Calculated properties

Q: What does r2SCAN meta-GGA give for the Pt<sub>5</sub>Pa(111) surface in F-43m (terminated by Pt over Pt and Pa)?
A: The work function φ is 5.21 eV.

Q: What does r2SCAN meta-GGA give for the InNiLa(10-10) surface in P-62m (terminated by La over Ni)?
A: The work function φ is 2.76 eV.